Formula & System & Method & Remark & Barrier height [eV] \\
\hline
amorphous SiO$_{2}$ with an areal OH density of 4.1 groups/nm² & reaction O-H* + O-AlBr2* → (O)2AlBr* + HBr (later ligand exchange; following O-H* + AlBr3 → O-AlBr2* + HBr; the grafted Al is bonded to one O and one OH of the surface), 1.45 nm² surface cell & r2SCAN+rVV10 & this method missed its lab check on barriers; one patch of a glass that a learned potential made & 1.36 \\